Computed values

- amorphous InGaZnO4 with a low mass density of 5.24 g cm⁻³, O atom (bonded to 1 In, 1 Ga and 1 Zn; 3.63 Å from the defect) at an O vacancy (charge 0; the missing O was bonded to 2 In and 2 Zn; nearest metals In at 1.8 Å, In at 2.2 Å, Zn at 2.5 Å and Zn at 2.6 Å): LAK on r2SCAN geometries (remark: such values missed their lab check; a learned potential made the glass) oxygen-17 quadrupolar coupling C_Q 4.63 MHz